According to rev-vdW-DF2, a free-standing 2D crystal of In4TeSeS2 (space group Pm) (1 layer) (remark: doubtful) has an electron affinity of 4.92 eV.
According to GGA-PBEsol, the (100) facet of ScTaO4 (space group Cmmm) (13.3 Å film) has an electron affinity of 5.82 eV.
At the GGA-PBE level, the (11-20) surface of Cs4PBr (space group R-3m) (12.5 Å film) shows an electron affinity of 1.82 eV.
At the PBE+D3(BJ) level, a free-standing 2D crystal of InGaS2 (space group R3m) (4 layers) (remark: doubtful) shows an electron affinity of 4.32 eV.
According to HSE06+D3(BJ), a free-standing 2D crystal of MgI2 has an electron affinity of 2.51 eV.
At the AM05 level, the (010) surface of TlVO3 (space group Pbcm) (21.9 Å film) shows an electron affinity of 4.05 eV.
According to GGA-PBEsol, the (10-10) facet of wurtzite GaP (6.6 Å film) has an electron affinity of 3.89 eV. When GaP (cubic, F-43m) is measured, the electron affinity is 4 eV.
At the GGA-PBE level, the (100) facet of GeSiO4 (space group P2_1) (13.2 Å film) shows an electron affinity of 5.46 eV.
At the GGA-PBEsol level, the (11-20) facet of wurtzite ZnSe (7.9 Å film) shows an electron affinity of 3.70 eV. When ZnSe (F-43m) is measured, the electron affinity is 4.09 eV (approximate value).
At the r²SCAN level, a (100) surface slab of Mg4ZnO5 (about 13 Å thick ({211} on the underlying cubic axes), with Sn for the outermost Mg) shows an electron affinity of 4.31 eV.
According to HSE, a free-standing 2D crystal of Mo2S3Se (space group P2_1/m) (1 layer) (remark: doubtful) has an electron affinity of 3.78 eV.
According to PBE+D3, the (10-10) facet of 4H-SiC (8.0 Å film, hydrogen-capped) has an electron affinity of 2.28 eV.